Calculated properties

[r2SCAN+rVV10] Ba-doped monoclinic Hf₀.₅Zr₀.₅O₂ (P21/c) with Ba on 3.12% of cation sites and charge-compensating vacancies on 1.56% of O sites, epitaxial constraint: polar phase (001), biaxial strain -2%, orientation of lowest energy for this phase, 1 SQS, Zr₁₆Hf₁₅BaO₆₃: Q_Bader(Ba), mean = 1.52 e